Calculated properties

| compound | space group | theory | electronic density of states near the Fermi level (within about 0.4 eV) [states/eV per atom] |
|---|---|---|---|
| Ti2CoNiSi2 | Pmc2_1 | OFR2 | 0.712 |